{"formula": "phosphosilicate glass with one P to eight Si (modelled as Si32P4O74)", "case": "reaction Si-O + HBr → Si-Br + H-O of one molecule with one Si-O bond, at one 1.61 Å bond picked as typical, with the attacked Si bonded to 4 O, and the leaving O to 2 Si at an angle of 162° to the bond", "xc": "PBE0-D3(BJ) on r2SCAN+rVV10 geometries", "remark": "the glass is a bond-switching model", "theoretical supercell bandgap at the Γ point prior to insertion of the molecule [eV]": 7.79, "theoretical cell bandgap at the Γ point with the molecule adjacent, prior to reaction [eV]": 7.28}
{"formula": "hydrogenated amorphous silicon carbonitride (SiCN:H) with 39% H (modelled as Si36N22C28H54)", "case": "reaction Si-CH3 + HCl → Si-Cl + CH4 of one molecule with one Si-CH3 bond, at one 1.87 Å bond picked as typical, with the attacked Si bonded to 4 C, and the leaving C to 3 H and 1 Si at angles of 111°, 111° and 112° to the bond", "xc": "r2SCAN+rVV10", "remark": "the glass is a bond-switching model; a higher saddle may lie on the way", "theoretical zone-center band gap of the transition-state supercell [eV]": 3.84}
{"formula": "porous OSG (SiCOH) with CH3/Si = 2/3 (Si₂₇C₁₈O₄₅H₅₄ cell)", "case": "reaction Si-CH3 + NH3 → Si-NH2 + CH4 of one molecule with one Si-CH3 bond, at one 1.83 Å bond picked as typical, with the attacked Si bonded to 3 O and 1 C, and the leaving C to 3 H and 1 Si at angles of 110°, 110° and 112° to the bond", "xc": "PBE0-D3(BJ) on r2SCAN+rVV10 geometries", "remark": "the glass is a bond-switching model", "theoretical supercell bandgap at the Γ point prior to insertion of the molecule [eV]": 7.82, "theoretical cell bandgap at the Γ point with the molecule adjacent, prior to reaction [eV]": 6.64, "theoretical zone-center band gap of the transition-state supercell [eV]": 6.12, "theoretical Γ-point band gap of the product supercell [eV]": 7.04}
{"formula": "Y₂Si₂O₇ with an amorphous structure", "case": "reaction Y-O + H2O → Y-OH + H-O of one molecule with one Y-O bond, at one 2.31 Å bond picked as typical, with the attacked Y bonded to 7 O, and the leaving O to 1 Si and 2 Y at angles of 87° and 127° to the bond", "xc": "PBE0-D3(BJ) on r2SCAN+rVV10 geometries", "remark": "a learned potential made the glass; the attacked bond doesn't fully break", "theoretical Γ-point band gap of the product supercell [eV]": 6.76}
{"formula": "Hf₂Si₂O₅N₂ with an amorphous structure", "case": "reaction Hf-O + H2O → Hf-OH + H-O of one molecule with one Hf-O bond, at one 1.96 Å bond picked for a low product, with the attacked Hf bonded to 6 O, and the leaving O to 2 Hf at an angle of 147° to the bond", "xc": "PBE0-D3(BJ) on r2SCAN+rVV10 geometries", "remark": "a learned potential made the glass", "theoretical supercell bandgap at the Γ point prior to insertion of the molecule [eV]": 4.85, "theoretical cell bandgap at the Γ point with the molecule adjacent, prior to reaction [eV]": 4.91}
{"formula": "Al₂O₃ with an amorphous structure", "case": "reaction Al-O + NH3 → Al-NH2 + H-O of one molecule with one Al-O bond, at one 1.82 Å bond picked as typical, with the attacked Al bonded to 5 O, and the leaving O to 3 Al at angles of 118° and 132° to the bond", "xc": "PBE0-D3(BJ) on r2SCAN+rVV10 geometries", "remark": "a learned potential made the glass; the attacked bond doesn't fully break", "theoretical zone-center band gap of the transition-state supercell [eV]": 5.95, "theoretical Γ-point band gap of the product supercell [eV]": 5.83}
{"formula": "borophosphosilicate glass with three B and two P to 14 Si (modelled as Si28B6P4O75)", "case": "reaction P-O + NH3 → P-NH2 + H-O of one molecule with one P-O bond, at one 1.56 Å bond picked for a low transition state, with the attacked P bonded to 4 O, and the leaving O to 1 B and 1 P at an angle of 110° to the bond", "xc": "r2SCAN+rVV10", "remark": "the glass is a bond-switching model; the highest of 2 saddles", "theoretical zone-center band gap of the transition-state supercell [eV]": 5.11}
{"formula": "OSG network (SiCOH) of composition Si₃₂C₁₆O₄₈H₃₂ whose bridging units are 25% CH₂", "case": "reaction Si-O + NH3 → Si-NH2 + H-O of one molecule with one Si-O bond, at one 1.62 Å bond picked as typical, with the attacked Si bonded to 4 O, and the leaving O to 2 Si at an angle of 144° to the bond", "xc": "PBE0-D3(BJ) on r2SCAN+rVV10 geometries", "remark": "the glass is a bond-switching model", "theoretical supercell bandgap at the Γ point prior to insertion of the molecule [eV]": 7.01, "theoretical cell bandgap at the Γ point with the molecule adjacent, prior to reaction [eV]": 6.80, "theoretical zone-center band gap of the transition-state supercell [eV]": 6.95, "theoretical Γ-point band gap of the product supercell [eV]": 6.83}
{"formula": "Si₂N₂O with an amorphous structure", "case": "reaction Si-O + H2O → Si-OH + H-O of one molecule with one Si-O bond, at one 1.67 Å bond picked for a low product, with the attacked Si bonded to 2 O and 2 N, and the leaving O to 2 Si at an angle of 89° to the bond", "xc": "PBE0-D3(BJ) on r2SCAN+rVV10 geometries", "remark": "a learned potential made the glass", "theoretical supercell bandgap at the Γ point prior to insertion of the molecule [eV]": 4.96, "theoretical cell bandgap at the Γ point with the molecule adjacent, prior to reaction [eV]": 4.95, "theoretical Γ-point band gap of the product supercell [eV]": 4.98}
{"formula": "amorphous hydrogenated silicon carbide (a-SiC:H) containing 42 at.% hydrogen (Si₄₀C₄₄H₆₀ model)", "case": "reaction Si-H + H2 → Si-H + H2 of one molecule with one Si-H bond, at one 1.48 Å bond picked as typical, with the attacked Si bonded to H at 1.48, C at 1.85, C at 1.87 and C at 1.89 Å, and the leaving H to 1 Si", "xc": "PBE0-D3(BJ) on r2SCAN+rVV10 geometries", "remark": "the glass is a bond-switching model", "theoretical supercell bandgap at the Γ point prior to insertion of the molecule [eV]": 4.57, "theoretical cell bandgap at the Γ point with the molecule adjacent, prior to reaction [eV]": 4.57, "theoretical zone-center band gap of the transition-state supercell [eV]": 4.50, "theoretical Γ-point band gap of the product supercell [eV]": 4.57}
{"formula": "F-doped silicon oxide (SiOF) with 7 at.% F (amorphous Si₃₆F₈O₆₈ model)", "case": "reaction Si-F + HCl → Si-Cl + HF of one molecule with one Si-F bond, at one 1.58 Å bond picked as typical, with the attacked Si bonded to F at 1.58, O at 1.60, O at 1.60 and O at 1.63 Å, and the leaving F to 1 Si", "xc": "PBE0-D3(BJ) on r2SCAN+rVV10 geometries", "remark": "the glass is a bond-switching model", "theoretical supercell bandgap at the Γ point prior to insertion of the molecule [eV]": 8.45, "theoretical cell bandgap at the Γ point with the molecule adjacent, prior to reaction [eV]": 7.78, "theoretical zone-center band gap of the transition-state supercell [eV]": 8.15, "theoretical Γ-point band gap of the product supercell [eV]": 8.20}
{"formula": "amorphous Si₄₀O₄₀N₁₈C₁₀H₁₄ cell representing SiOCN with 11 at.% H", "case": "reaction Si-C + HF → Si-F + H-C of one molecule with one Si-C bond, at one 1.84 Å bond picked as typical, with the attacked Si bonded to 1 O and 3 C, and the leaving C to 2 H and 2 Si at angles of 105°, 109° and 114° to the bond", "xc": "PBE0-D3(BJ) on r2SCAN+rVV10 geometries", "remark": "the glass is a bond-switching model", "theoretical supercell bandgap at the Γ point prior to insertion of the molecule [eV]": 6.46, "theoretical cell bandgap at the Γ point with the molecule adjacent, prior to reaction [eV]": 6.53, "theoretical zone-center band gap of the transition-state supercell [eV]": 6.47, "theoretical Γ-point band gap of the product supercell [eV]": 6.47}
{"formula": "amorphous silicon oxycarbide with 9% C and no H (modelled as Si42C10O64)", "case": "reaction Si-O + HF → Si-F + H-O of one molecule with one Si-O bond, at one 1.7 Å bond picked for a low transition state, with the attacked Si bonded to 3 O and 1 C, and the leaving O to 2 Si at an angle of 125° to the bond", "xc": "PBE0-D3(BJ) on r2SCAN+rVV10 geometries", "remark": "the glass is a bond-switching model", "theoretical supercell bandgap at the Γ point prior to insertion of the molecule [eV]": 7.16, "theoretical cell bandgap at the Γ point with the molecule adjacent, prior to reaction [eV]": 7.13, "theoretical zone-center band gap of the transition-state supercell [eV]": 7.20, "theoretical Γ-point band gap of the product supercell [eV]": 7.42}
{"formula": "organosilicate glass (SiCOH) with CH3/Si = 1 (Si₂₂C₂₂O₃₃H₆₆ model)", "case": "reaction Si-CH3 + H2O → Si-OH + CH4 of one molecule with one Si-CH3 bond, at one 1.84 Å bond picked as typical, with the attacked Si bonded to 3 O and 1 C, and the leaving C to 3 H and 1 Si at angles of 109°, 112° and 112° to the bond", "xc": "r2SCAN+rVV10", "remark": "the glass is a bond-switching model", "theoretical supercell bandgap at the Γ point prior to insertion of the molecule [eV]": 5.89, "theoretical cell bandgap at the Γ point with the molecule adjacent, prior to reaction [eV]": 5.71, "theoretical zone-center band gap of the transition-state supercell [eV]": 5.52, "theoretical Γ-point band gap of the product supercell [eV]": 5.94}
{"formula": "HfAl₂O₅ with an amorphous structure", "case": "reaction Hf-O + H2O → Hf-OH + H-O of one molecule with one Hf-O bond, at one 2 Å bond picked as typical, with the attacked Hf bonded to 7 O, and the leaving O to 1 Al and 2 Hf at angles of 103° and 121° to the bond", "xc": "PBE0-D3(BJ) on r2SCAN+rVV10 geometries", "remark": "a learned potential made the glass; the attacked bond doesn't fully break", "theoretical zone-center band gap of the transition-state supercell [eV]": 6.61, "theoretical Γ-point band gap of the product supercell [eV]": 6.52}
{"formula": "amorphous hydrogenated silicon nitride (SiN:H) with 20 atomic percent hydrogen (simulation cell Si₄₄N₆₂H₂₆)", "case": "reaction Si-N + NH3 → Si-NH2 + H-N of one molecule with one Si-N bond, at one 1.71 Å bond picked as typical, with the attacked Si bonded to 4 N, and the leaving N to 3 Si at angles of 111° and 131° to the bond", "xc": "r2SCAN+rVV10", "remark": "the glass is a bond-switching model", "theoretical supercell bandgap at the Γ point prior to insertion of the molecule [eV]": 4.20, "theoretical cell bandgap at the Γ point with the molecule adjacent, prior to reaction [eV]": 4.28}
{"formula": "a-C:H with a hydrogen content of 36 at.% (simulation cell C₉₆H₅₄)", "case": "reaction C=C + HF → C(F)-CH of one molecule with one C=C bond, at one 1.32 Å bond picked as typical, with the attacked C bonded to 3 C, and the double bond's other C to 3 C at angles of 116° and 126° to the bond", "xc": "PBE0-D3(BJ) on r2SCAN+rVV10 geometries", "remark": "the glass is a bond-switching model", "theoretical supercell bandgap at the Γ point prior to insertion of the molecule [eV]": 3.52, "theoretical cell bandgap at the Γ point with the molecule adjacent, prior to reaction [eV]": 3.44, "theoretical zone-center band gap of the transition-state supercell [eV]": 2.64, "theoretical Γ-point band gap of the product supercell [eV]": 3.43}
{"formula": "HfSiO₄ with an amorphous structure", "case": "reaction Hf-O + HCl → Hf-Cl + H-O of one molecule with one Hf-O bond, at one 2 Å bond picked for a low transition state, with the attacked Hf bonded to 6 O, and the leaving O to 1 Si and 1 Hf at an angle of 164° to the bond", "xc": "PBE0-D3(BJ) on r2SCAN+rVV10 geometries", "remark": "a learned potential made the glass; the molecule falls apart with no barrier; the attacked bond doesn't fully break", "theoretical Γ-point band gap of the product supercell [eV]": 6.56}
{"formula": "Si-rich hydrogenated amorphous silicon nitride (a-SiN:H, 13 at.% H, Si₅₂N₅₆H₁₆ supercell)", "case": "reaction Si-N + NH3 → Si-NH2 + H-N of one molecule with one Si-N bond, at one 1.71 Å bond picked as typical, with the attacked Si bonded to 1 H and 3 N, and the leaving N to 3 Si at angles of 115° and 118° to the bond", "xc": "PBE0-D3(BJ) on r2SCAN+rVV10 geometries", "remark": "the glass is a bond-switching model; the attacked bond doesn't fully break", "theoretical zone-center band gap of the transition-state supercell [eV]": 4.01, "theoretical Γ-point band gap of the product supercell [eV]": 4.10}
{"formula": "HfO₂ with an amorphous structure", "case": "reaction Hf-O + HBr → Hf-Br + H-O of one molecule with one Hf-O bond, at one 2.21 Å bond picked as typical, with the attacked Hf bonded to 6 O, and the leaving O to 4 Hf at angles of 92°, 97° and 121° to the bond", "xc": "r2SCAN+rVV10", "remark": "a learned potential made the glass", "theoretical supercell bandgap at the Γ point prior to insertion of the molecule [eV]": 4.24}
{"formula": "amorphous Ta2O5", "case": "reaction Ta-O + HF → Ta-F + H-O of one molecule with one Ta-O bond, at one 1.84 Å bond picked as typical, with the attacked Ta bonded to 6 O, and the leaving O to 2 Ta at an angle of 145° to the bond", "xc": "PBE0-D3(BJ) on r2SCAN+rVV10 geometries", "remark": "a learned potential made the glass", "theoretical supercell bandgap at the Γ point prior to insertion of the molecule [eV]": 5.52, "theoretical cell bandgap at the Γ point with the molecule adjacent, prior to reaction [eV]": 5.52}
{"formula": "Si₃N₄ with an amorphous structure", "case": "reaction Si-N + NH3 → Si-NH2 + H-N of one molecule with one Si-N bond, at one 1.65 Å bond picked for a low transition state and for a low product, with the attacked Si bonded to 4 N, and the leaving N to 3 Si at angles of 118° and 132° to the bond", "xc": "r2SCAN+rVV10", "remark": "a learned potential made the glass; the attacked bond doesn't fully break", "theoretical zone-center band gap of the transition-state supercell [eV]": 3.48, "theoretical Γ-point band gap of the product supercell [eV]": 3.39}
{"formula": "amorphous Al2SiO5", "case": "reaction Si-O + NH3 → Si-NH2 + H-O of one molecule with one Si-O bond, at one 1.57 Å bond picked as typical, with the attacked Si bonded to 4 O, and the leaving O to 1 Si and 1 Al at an angle of 162° to the bond", "xc": "PBE0-D3(BJ) on r2SCAN+rVV10 geometries", "remark": "a learned potential made the glass", "theoretical supercell bandgap at the Γ point prior to insertion of the molecule [eV]": 6.62, "theoretical cell bandgap at the Γ point with the molecule adjacent, prior to reaction [eV]": 6.65}
{"formula": "GeO₂ with an amorphous structure", "case": "reaction Ge-O + HF → Ge-F + H-O of one molecule with one Ge-O bond, at one 1.76 Å bond picked as typical, with the attacked Ge bonded to O at 1.74, O at 1.76, O at 1.76 and O at 1.77 Å, and the leaving O to 2 Ge at an angle of 126° to the bond", "xc": "PBE0-D3(BJ) on r2SCAN+rVV10 geometries", "remark": "a learned potential made the glass", "theoretical supercell bandgap at the Γ point prior to insertion of the molecule [eV]": 5.71, "theoretical cell bandgap at the Γ point with the molecule adjacent, prior to reaction [eV]": 5.71}